Calculated properties

* Pa3Sb (space group Pm-3m): DFT-r2SCAN magnetic moment per atom 0.00 μB/atom